Simulation summary

Fe4Ge3Hf2Nb2Si4 in I4/mmm, double counting: fixed, kelvin: 600 by PBEsol+DMFT at 600 K with a fixed double counting, paramagnetic → gap in the paramagnetic DMFT spectral function 0.0 eV, DMFT mass enhancement 1/Z 1.60, DMFT Sommerfeld coefficient Cel/T per formula unit 49.3 mJ/(mol K²), DMFT long-time local moment along one axis in the paramagnetic state, maximum over sites 0.61 μ_B, highest DMFT-calculated instantaneous local moment along the quantization axis 1.78 μ_B
AlMn6Nb2Ti3 in P-3m1, double counting: fixed, bands: r2scan, kelvin: 600 by r²SCAN+DMFT at 600 K with a fixed double counting, paramagnetic → gap in the paramagnetic DMFT spectral function 0.0 eV, DMFT mass enhancement 1/Z 1.34, DMFT Sommerfeld coefficient Cel/T per formula unit 33.8 mJ/(mol K²), DMFT long-time local moment along one axis in the paramagnetic state, maximum over sites 0.34 μ_B, highest DMFT-calculated instantaneous local moment along the quantization axis 1.98 μ_B
C2Mn4Mo in C2/c, double counting: fixed, bands: pbesol, kelvin: 600 by PBEsol+DMFT at 600 K with a fixed double counting, paramagnetic → gap in the paramagnetic DMFT spectral function 0.0 eV, DMFT long-time local moment along one axis in the paramagnetic state, maximum over sites 2.40 μ_B, highest DMFT-calculated instantaneous local moment along the quantization axis 2.97 μ_B
MnPd5Pt3 in P31m, double counting: fixed, bands: r2scan, kelvin: 600 by r²SCAN+DMFT at 600 K with a fixed double counting, paramagnetic → gap in the paramagnetic DMFT spectral function 0.0 eV, DMFT long-time local moment along one axis in the paramagnetic state, maximum over sites 4.10 μ_B, highest DMFT-calculated instantaneous local moment along the quantization axis 4.18 μ_B